rupture of the Si–N linkage of Si(NHSiH<sub>3</sub>)<sub>2</sub>(OH)-NHSiH<sub>3</sub>, a molecular model of silicon nitride, by HF together with acetic acid in aqueous medium, extra explicit H2O: 3, etchant: 1 mol/L, preassociated, mechanism: associative by ωB97M-V/SMD//B3LYP-D4 (remark: this method missed its lab check; ωB97M-V's Si-N barriers are far below those from measured etch rates) -> Gibbs energy barrier at 25 °C (largest rise from the reactants or any minimum reached first) 32.2 kJ/mol, log10 of the Eyring rate per bond in s⁻¹ (25 °C, 1 mol/L of preassociated etchant) 7.1
breaking of the silicon–oxygen bond of Si(OH)<sub>2</sub>F-OSiH<sub>3</sub>, a cluster mimicking SiO<sub>2</sub>, by the F⁻ anion with the NH<sub>4</sub>⁺ cation in water, extra explicit H2O: 3, etchant: 1 mol/L, preassociated, mechanism: associative by ωB97M-V/C-PCM//B3LYP-D4 (remark: this method missed its lab check) -> Gibbs energy barrier at 25 °C (largest rise from the reactants or any minimum reached first) 57.5 kJ/mol, log10 of the Eyring rate per bond in s⁻¹ (25 °C, 1 mol/L of preassociated etchant) 2.7
Si–O bond cleavage in SiF<sub>3</sub>-OSi(OH)<sub>3</sub> (SiO<sub>2</sub> cluster model) by OH⁻ and N(CH<sub>3</sub>)<sub>4</sub>⁺ in aqueous solution, extra explicit H2O: 3, etchant: 1 mol/L, preassociated, mechanism: associative by r²SCAN-D4/SMD//B3LYP-D4 (remark: this method missed its lab check) -> Gibbs energy barrier at 25 °C (largest rise from the reactants or any minimum reached first) 58.1 kJ/mol, log10 of the Eyring rate per bond in s⁻¹ (25 °C, 1 mol/L of preassociated etchant) 2.6
Si nitride Si-N bond cleavage by F⁻ (Si(NH<sub>2</sub>)<sub>2</sub>F-NHSiH<sub>3</sub> cluster, water as solvent), 2 extra explicit H2O, [etchant] = 1 M, associative pathway by r²SCAN-D4/SMD//B3LYP-D4 (remark: this method missed its lab check; ωB97M-V's Si-N barriers are far below those from measured etch rates) -> Gibbs energy barrier at 25 °C (largest rise from the reactants or any minimum reached first, even off the path) 77.4 kJ/mol, log10 of the Eyring rate per bond in s⁻¹ (25 °C, 1 mol/L of etchant) -0.8
the aqueous cleavage of the In-O bond of In(OH)2(H2O)-OIn(OH)2(H2O) (a cluster model of In2O3) by HBr, 3 further explicit waters, etchant at 1 mol/L, its parts already together, a path on which the metal first binds the new group by r²SCAN-D4/SMD//B3LYP-D4 (remark: this method missed its lab check; a structure keeps a stray imaginary mode; the metal has fewer neighbors than in many solids, so may react far more easily than its film; the metal may hold too few waters; ωB97M-V's barriers on metals are below measured ones; forms with a further bridge, which can be much lower, were left out) -> Gibbs energy barrier at 25 °C (largest rise from the reactants or any minimum reached first) 29.5 kJ/mol, log10 of the Eyring rate per bond in s⁻¹ (25 °C, 1 mol/L of preassociated etchant) 7.6
HF-promoted aqueous Si–F hydrolysis in SiH(SiH<sub>3</sub>)<sub>2</sub>–F (a model cluster for Si after halogen etching), adduct-free direct pathway, 1 M etchant, 3 added explicit waters by r²SCAN-D4/SMD//B3LYP-D4 (remark: this method missed its lab check) -> Gibbs energy barrier at 25 °C (largest rise from the reactants or any minimum reached first) 60.3 kJ/mol, log10 of the Eyring rate per bond in s⁻¹ (25 °C, 1 mol/L of etchant) 2.2
Si–Si bond rupture in aqueous medium with F⁻ as the etching species (silicon represented by the cluster Si(OH)F<sub>2</sub>–SiH<sub>3</sub>), 3 extra explicit H2O, [etchant] = 1 M, associative pathway by PBE0-D3(BJ)/SMD//B3LYP-D4 (remark: this method missed its lab check) -> Gibbs energy barrier at 25 °C (largest rise from the reactants or any minimum reached first) 71.0 kJ/mol, log10 of the Eyring rate per bond in s⁻¹ (25 °C, 1 mol/L of etchant) 0.3
aqueous cleavage of the Si-C bond of Si(OH)3-CH2OH (a cluster model of a low-k film, as made or after a plasma) by acid hydrolysis with H3O⁺, extra explicit waters: 3, etchant: 1 M, mechanism: associative, path: alternative to the lowest found by ωB97M-V/C-PCM//B3LYP-D4 (remark: this method missed its lab check; probably too high, as the hydronium must stay beside the bond) -> Gibbs energy barrier at 25 °C (largest rise from the reactants or any minimum reached first) 194.0 kJ/mol
aqueous cleavage of the Si-C bond of Si(OH)3-CH2OH (a cluster model of a low-k film, as made or after a plasma) by HF, extra explicit waters: 3, etchant: 1 M, mechanism: associative, path: alternative to the lowest found by ωB97M-V/SMD//B3LYP-D4 (remark: this method missed its lab check) -> Gibbs energy barrier at 25 °C (largest rise from the reactants or any minimum reached first) 157.6 kJ/mol
aqueous etching reaction in which HF acts with H<sub>3</sub>PO<sub>4</sub> to split the Si–N bond of SiF<sub>3</sub>-N(SiH<sub>3</sub>)<sub>2</sub> (a model cluster for Si3N4), extra explicit H2O: 3, etchant: 1 mol/L, preassociated, mechanism: associative by ωB97M-V/C-PCM//B3LYP-D4 (remark: this method missed its lab check; ωB97M-V's Si-N barriers are far below those from measured etch rates) -> Gibbs energy barrier at 25 °C (largest rise from the reactants or any minimum reached first, even off the path) 43.0 kJ/mol, log10 of the Eyring rate per bond in s⁻¹ (25 °C, 1 mol/L of preassociated etchant) 5.3
wet-etch step in which aqueous OH⁻ breaks the Si-C bond of the SiCN cluster model Si(NH<sub>2</sub>)<sub>3</sub>-CH<sub>2</sub>SiH<sub>3</sub>, 3 extra explicit H2O, [etchant] = 1 M, associative pathway by PBE0-D3(BJ)/SMD//B3LYP-D4 (remark: this method missed its lab check) -> Gibbs energy barrier at 25 °C (largest rise from the reactants or any minimum reached first) 103.9 kJ/mol, log10 of the Eyring rate per bond in s⁻¹ (25 °C, 1 mol/L of etchant) -5.4
aq. HO<sub>2</sub>⁻ oxidation of Si(SiH<sub>3</sub>)<sub>3</sub>-SiH<sub>3</sub> (Si-Si bond, Si cluster model), 1 M etchant, +3 explicit H2O, multi-step oxidation by LC-ωPBE-D3(BJ)/SMD//B3LYP-D4 (remark: this method missed its lab check) -> Gibbs energy barrier at 25 °C (largest rise from the reactants or any minimum reached first) 70.7 kJ/mol, log10 of the Eyring rate per bond in s⁻¹ (25 °C, 1 mol/L of etchant) 0.4
aqueous-phase reaction of H2O with Ge(GeH<sub>3</sub>)<sub>2</sub>F-GeH<sub>3</sub> (Ge cluster model) that breaks the Ge-Ge bond, model with 3 extra explicit waters, reacting directly in pure water without forming an adduct by PBE0-D3(BJ)/SMD//B3LYP-D4 (remark: this method missed its lab check; a lower path may exist; ωB97M-V's barriers for Ge and SiGe are far above those from measured etch rates) -> Gibbs energy barrier at 25 °C (largest rise from the reactants or any minimum reached first) 149.4 kJ/mol, log10 of the Eyring rate per bond in s⁻¹ (25 °C, in pure water) -13.4
wet-etch step in which aqueous OH⁻ breaks the Si-N bond of the SiCN cluster model Si(OH)<sub>3</sub>-NHCH<sub>3</sub>, 3 extra explicit H2O, [etchant] = 1 M, associative pathway by ωB97M-V/C-PCM//B3LYP-D4 (remark: this method missed its lab check; ωB97M-V's Si-N barriers are far below those from measured etch rates) -> Gibbs energy barrier at 25 °C (largest rise from the reactants or any minimum reached first) 50.1 kJ/mol, log10 of the Eyring rate per bond in s⁻¹ (25 °C, 1 mol/L of etchant) 4.0
Ga–As bond cleavage in Ga(OH)<sub>2</sub>(H<sub>2</sub>O)-AsH<sub>2</sub> (a cluster model of GaAs) by H<sub>3</sub>PO<sub>4</sub> in aqueous solution, 4 additional explicit water molecules, 1 M etchant, pathway in which the metal first binds the incoming group by ωB97M-V/SMD//B3LYP-D4 (remark: this method missed its lab check; the metal has fewer neighbors than in many solids, so may react far more easily than its film; the metal may hold too few waters; ωB97M-V's barriers on metals are below measured ones) -> Gibbs energy barrier at 25 °C (largest rise from the reactants or any minimum reached first) 81.5 kJ/mol, log10 of the Eyring rate per bond in s⁻¹ (25 °C, 1 mol/L of etchant) -1.5
Ge-H cleavage reaction between the HF<sub>2</sub>⁻ anion and SiGe in aqueous media (cluster model: GeH<sub>2</sub>(SiH<sub>3</sub>)-H), adduct-free direct pathway, 1 M etchant, 3 added explicit waters by DLPNO-CCSD(T)/CBS//B3LYP-D4 plus ωB97M-V/SMD solvation (remark: this method missed its lab check; ωB97M-V's barriers for Ge and SiGe are far above those from measured etch rates) -> Gibbs energy barrier at 25 °C (largest rise from the reactants or any minimum reached first) 147.4 kJ/mol, log10 of the Eyring rate per bond in s⁻¹ (25 °C, 1 mol/L of etchant) -13.0
Ge–Ge oxidation in GeH(GeH<sub>3</sub>)F–GeH<sub>3</sub> (Ge cluster model) by HO<sub>2</sub>⁻(aq), 1 M etchant, +3 explicit H2O, multi-step oxidation by LC-ωPBE-D3(BJ)/SMD//B3LYP-D4 (remark: this method missed its lab check; ωB97M-V's barriers for Ge and SiGe are far above those from measured etch rates) -> Gibbs energy barrier at 25 °C (largest rise from the reactants or any minimum reached first) 112.7 kJ/mol, log10 of the Eyring rate per bond in s⁻¹ (25 °C, 1 mol/L of etchant) -7.0
In-P bond breaking by acid hydrolysis (H<sub>3</sub>O⁺, aqueous) in the In(OH)<sub>2</sub>(H<sub>2</sub>O)-PH<sub>2</sub> cluster model of InP, 3 more waters included explicitly, 1 mol dm⁻³ etchant, proceeds by hydrolysis by r²SCAN-D4/SMD//B3LYP-D4 (remark: this method missed its lab check; the metal has fewer neighbors than in many solids, so may react far more easily than its film; the metal may hold too few waters; ωB97M-V's barriers on metals are below measured ones) -> Gibbs energy barrier at 25 °C (largest rise from the reactants or any minimum reached first) 85.4 kJ/mol, log10 of the Eyring rate per bond in s⁻¹ (25 °C, 1 mol/L of etchant) -2.2
aqueous cleavage of the P-O bond of PO(OH)2-OPO(OH)2 (a cluster model of phosphosilicate glass) by HF with H3O⁺, extra explicit H2O: 3, etchant: 1 mol/L, preassociated, mechanism: associative by LC-ωPBE-D3(BJ)/SMD//B3LYP-D4 (remark: this method missed its lab check) -> Gibbs energy barrier at 25 °C (largest rise from the reactants or any minimum reached first) 75.3 kJ/mol, log10 of the Eyring rate per bond in s⁻¹ (25 °C, 1 mol/L of preassociated etchant) -0.4
attack of aqueous HF on SiH(SiH<sub>3</sub>)<sub>2</sub>–H (molecular model of Si) with Si–H bond rupture, 3 extra explicit H2O, [etchant] = 1 M, associative pathway by r²SCAN-D4/SMD//B3LYP-D4 (remark: this method missed its lab check) -> Gibbs energy barrier at 25 °C (largest rise from the reactants or any minimum reached first) 81.2 kJ/mol, log10 of the Eyring rate per bond in s⁻¹ (25 °C, 1 mol/L of etchant) -1.4
the aqueous cleavage of the Si-O bond of Si(OH)F2-OSiH3 (a cluster model of SiO2) by HF, 3 further explicit waters, etchant at 1 mol/L, associative path by LC-ωPBE-D3(BJ)/SMD//B3LYP-D4 (remark: this method missed its lab check) -> Gibbs energy barrier at 25 °C (largest rise from the reactants or any minimum reached first) 38.4 kJ/mol, log10 of the Eyring rate per bond in s⁻¹ (25 °C, 1 mol/L of etchant) 6.1
wet-etch reaction in which aqueous OH⁻ cleaves the Si-N bond of SiH<sub>2</sub>(NH<sub>2</sub>)-NHSiH<sub>3</sub> (a molecular model of polysilazane or H-rich nitride), extra explicit waters: 3, etchant: 1 M, mechanism: associative, path: alternative to the lowest found by ωB97M-V/C-PCM//B3LYP-D4 (remark: this method missed its lab check; ωB97M-V's Si-N barriers are far below those from measured etch rates) -> Gibbs energy barrier at 25 °C (largest rise from the reactants or any minimum reached first) 48.0 kJ/mol
SiH(SiH<sub>3</sub>)<sub>2</sub>–GeH<sub>3</sub> + H2O (aqueous Si–Ge cleavage, SiGe cluster model), model with 3 extra explicit waters, reacting directly in pure water without forming an adduct by LC-ωPBE-D3(BJ)/SMD//B3LYP-D4 (remark: this method missed its lab check; ωB97M-V's barriers for Ge and SiGe are far above those from measured etch rates) -> Gibbs energy barrier at 25 °C (largest rise from the reactants or any minimum reached first) 149.7 kJ/mol, log10 of the Eyring rate per bond in s⁻¹ (25 °C, in pure water) -13.4
the aqueous cleavage of the Si-F bond of Si(OH)2F-F by OH⁻, 3 further explicit waters, etchant at 1 mol/L, an alternative to the lowest path found, associative path by PBE0-D3(BJ)/SMD//B3LYP-D4 (remark: this method missed its lab check) -> Gibbs energy barrier at 25 °C (largest rise from the reactants or any minimum reached first) 59.6 kJ/mol
rupture of the silicon–carbon bond of the low-k organosilicate model compound Si(OH)<sub>3</sub>-CH<sub>3</sub> by H<sub>3</sub>PO<sub>4</sub> in an aqueous medium, 3 additional explicit water molecules, 1 M etchant, direct pathway without an adduct, not the lowest path found by PBE0-D3(BJ)/SMD//B3LYP-D4 (remark: this method missed its lab check) -> Gibbs energy barrier at 25 °C (largest rise from the reactants or any minimum reached first) 176.8 kJ/mol
the aqueous cleavage of the Si-O bond of Si(CH3)2F-OSiH3 (a cluster model of a low-k organosilicate) by HF with H3O⁺, 3 further explicit waters, etchant at 1 mol/L, its parts already together, direct path with no adduct by ωB97M-V/C-PCM//B3LYP-D4 (remark: this method missed its lab check; a lower path may exist) -> Gibbs energy barrier at 25 °C (largest rise from the reactants or any minimum reached first) 100.4 kJ/mol, log10 of the Eyring rate per bond in s⁻¹ (25 °C, 1 mol/L of preassociated etchant) -4.8
the aqueous oxidation of the Si-Si bond of Si(SiH3)F2-SiH3 (a cluster model of silicon) by ClO⁻, 3 further explicit waters, etchant at 1 mol/L, multistep oxidation by ωB97M-V/SMD//B3LYP-D4 (remark: this method missed its lab check; rough, as its top isn't a saddle) -> Gibbs energy barrier at 25 °C (largest rise from the reactants or any minimum reached first, even off the path) 44.1 kJ/mol, log10 of the Eyring rate per bond in s⁻¹ (25 °C, 1 mol/L of etchant) 5.1, log10 of the second-order Eyring rate constant per bond in L mol⁻¹ s⁻¹ (25 °C, dilute limit) 6.5
attack of OH⁻ in water that breaks the Si-Si dimer bond (SiF-Si) of a nine-atom Si(100) cage capped with H (a silicon cluster model), 3 extra explicit H2O, [etchant] = 1 M, associative pathway by r²SCAN-D4/SMD//B3LYP-D4 (remark: this method missed its lab check) -> Gibbs energy barrier at 25 °C (largest rise from the reactants or any minimum reached first) 32.8 kJ/mol, log10 of the Eyring rate per bond in s⁻¹ (25 °C, 1 mol/L of etchant) 7.0
aqueous cleavage of the Ga-O bond of Ga(OH)2(H2O)-OIn(OH)2(H2O) (a cluster model of an oxide of In, Ga, Zn or Sn, such as IGZO or ITO) by HF2⁻, 3 additional explicit water molecules, 1 M etchant, pathway in which the metal first binds the incoming group by PBE0-D3(BJ)/SMD//B3LYP-D4 (remark: this method missed its lab check; rough, as its top isn't a saddle; the metal has fewer neighbors than in many solids, so may react far more easily than its film; the metal may hold too few waters; ωB97M-V's barriers on metals are below measured ones; forms with a further bridge, which can be much lower, were left out) -> Gibbs energy barrier at 25 °C (largest rise from the reactants or any minimum reached first) 17.0 kJ/mol, log10 of the Eyring rate per bond in s⁻¹ (25 °C, 1 mol/L of etchant) 9.8
Si–H oxidation in Si(SiH<sub>3</sub>)<sub>2</sub>F–H (Si cluster model) by CH3CO3H(aq), 1 M etchant, +3 explicit H2O, multi-step oxidation by ωB97M-V/C-PCM//B3LYP-D4 (remark: this method missed its lab check) -> Gibbs energy barrier at 25 °C (largest rise from the reactants or any minimum reached first) 103.3 kJ/mol, log10 of the Eyring rate per bond in s⁻¹ (25 °C, 1 mol/L of etchant) -5.3
aqueous oxidation of the Si-Si bond of SiH2(OH)-SiH2BH3⁻ (a cluster model of boron-doped silicon) by peracetic acid, with 3 extra explicit solvent waters and 1 molar etchant, an alternative (concerted oxidation) to the lowest-lying pathway found by ωB97M-V/C-PCM//B3LYP-D4 (remark: this method missed its lab check) -> Gibbs energy barrier at 25 °C (largest rise from the reactants or any minimum reached first) 103.7 kJ/mol
H<sub>3</sub>PO<sub>4</sub>-promoted Si–N bond cleavage by H2O in aqueous solution at a Si(OH)-NH corner of the silicon nitride model cage Si<sub>4</sub>(NH)<sub>6</sub> (H on the other corners), extra explicit waters: 3, etchant: 1 M, mechanism: associative, path: alternative to the lowest found by r²SCAN-D4/SMD//B3LYP-D4 (remark: this method missed its lab check; ωB97M-V's Si-N barriers are far below those from measured etch rates) -> Gibbs energy barrier at 25 °C (largest rise from the reactants or any minimum reached first) 35.6 kJ/mol